DFT results

oxygen vacancy in 3:1:2 amorphous In-Mg-Zn oxide (In:Mg:Zn cation ratio), site-averaged value; r²SCAN (remark: a learned potential made the glass; not checked against measurements); lowest single-step vacancy migration energy, charge state +2: 0.74 eV
a-In-Ga-Zn-O (In:Ga:Zn = 2:1:1) containing an Cl_i defect, site-averaged value; HISS (remark: a learned potential made the glass; not checked against measurements; a lower hop is often missed; one hop doesn't show how mobile it is; the sites that gave a value needn't be typical); lowest single-hop migration barrier of Cl, charge -1: 1.73 eV